## ZnCN2 (I-42d)
a model fitted to full electron-phonon transport (PBEsol, on bands fitted to HSE06's) results
remark: not converged
highest direction-averaged electron power factor (PF), modelled by a fit to full matrix elements: 2.6 μW/(cm K²)

## trigonal As1 Li1 O6 Te1 (#163)
r2SCAN results
magnetic moment: 0.0 μ_B/atom

## olivine-type Mg2SnSe4
HSE06 results
average volume per atom: 25 Å³/atom

## cubic aluminium nitride (#225)
r2SCAN results
heat of formation: -1.5 eV atom⁻¹
observed: AlN (P63mc): formation enthalpy = -318 kJ/mol, or -1.648 eV/atom (298.15 K)